Calculated properties

Be4CdS4Te (space group No. 160); PBE; density of states within about 0.2 eV of the Fermi level: 0.118 states/eV per atom
VTaCN (space group No. 174); r2SCAN; theoretical band gap: 0.00 eV